Simulation summary

According to DFT-HSE06, Hg2STe3Zn2 (space group P3m1) has an effective mass of electrons of 0.06 mₑ.

According to OFR2, CaGaIrSn (space group Cmc2_1) (at p = 2 GPa) has a mean density of states in a window of roughly ±0.2 eV centred on EF of 0.469 states/eV per atom.